Calculated properties

HSE06 gives In₆AlGaTe₇S (Cm, No. 8) (remark: doubtful: it includes the strain energy of another functional's geometry) an enthalpy of mixing ΔH_mix from the Amm2 end members In₆Ga₂Te₇S and In₆Al₂Te₇S of 0.334 meV/atom.